compound	symmetry	functional	maximum phonon frequency at Γ (simulation cell) [cm-1]
Cs<sub>2</sub>O<sub>8</sub>Se<sub>2</sub>Sr	R-3m	hybrid DFT (HSE06)	944.2